{"formula": "Ag4Tl4S6TeSe", "sg": "P1, #1", "case": "[001] axis strained uniaxially by +3.6%", "xc": "r²SCAN", "mean atomic volume [Å³ per atom]": 27.3}
{"formula": "Zn6SSe2Te3", "sg": "Pm", "case": "-1.5% biaxial strain in the (001) plane", "xc": "PET-OMat-S (machine-learned potential)", "mean atomic volume [Å³ per atom]": 25.3}
{"formula": "RuAs4", "sg": "C2221", "xc": "HSE", "E_f [eV/atom]": -0.35}
{"formula": "Ti4Pd2Si3Ge", "sg": "Amm2, #38", "xc": "LAK", "DOS within ~0.2 eV of E_F [states/eV per atom]": 0.476}
{"formula": "NiAs-type barium oxide", "sg": "P6_3/mmc, #194", "experimental value": "BaO (Fm-3m): refractive index = 1.98 (at 589.3 nm, 293 K)", "xc": "TASK", "strong-absorption edge at α = 10 × 10⁴ cm⁻¹ [eV]": 5.270, "spectral reflectance at 589 nm [%]": 10.06, "n(589 nm)": 1.929, "k (589 nm)": 0.000, "n(193 nm)": 2.290, "k (193 nm)": 0.590}
{"formula": "HfSnPtS6", "sg": "P-31m, #162", "xc": "LDA", "remark": "doubtful: it includes the strain energy of another functional's geometry", "energy per atom referenced to the P312 atomic arrangement [meV per atom]": -52.78}
{"formula": "ZrNbCN", "sg": "Pmma, #51", "xc": "HISS", "calculated bandgap [eV]": 0.00}
{"formula": "Pb3GeS2Se2", "sg": "Cmmm", "xc": "PET-OMat-S (machine-learned potential)", "E_f [eV/atom]": -0.44}
{"formula": "SnGe2C3Si2", "sg": "P1, #1", "case": "+2.4% (001) biaxial strain, out-of-plane dimension fixed", "xc": "HSE", "nearest-neighbor distance averaged over all atoms [angstrom]": 2.034, "distance from silicon to the closest atom in its first coordination shell [angstrom]": 1.930, "largest Si–ligand distance in the first coordination shell [angstrom]": 2.008}
{"formula": "MgTaPd2", "sg": "Cmmm, #65", "xc": "r²SCAN", "remark": "doubtful", "lattice constant c [angstrom]": 2.891}
{"formula": "PtNi9", "sg": "P-6m2, #187", "case": "without spin polarization", "xc": "BEEF-vdW", "remark": "doubtful: the average over energy may be far from the value at the Fermi level itself, and can even change the other way", "DOS within ~0.2 eV of E_F [states/eV per atom]": 3.404}
{"formula": "Ca5O4Se", "sg": "C2/m, #12", "xc": "GW (G₀W₀@r²SCAN)", "calculated bandgap [eV]": 3.57}